DFT results

Q: What does GGA-PBEsol give for a delafossite CoO2Pd(11-20) slab (space group R-3m, #166) (film thickness 7.0 Å)?
A: The mean nearest-neighbour (NN) spacing is 1.879 Å, the height difference between the highest and lowest nuclei in the film is 5.602 Å and the minimum nearest-neighbour distance is 1.805 Å.

Task: estimate the GGA-PBEsol result for an anti-rutile NTi2(001) slab (film thickness 7.5 Å).
Answer: mean nearest-neighbour (NN) spacing 1.993 Å, height difference between the highest and lowest nuclei in the film 5.993 Å and minimum nearest-neighbour distance 1.909 Å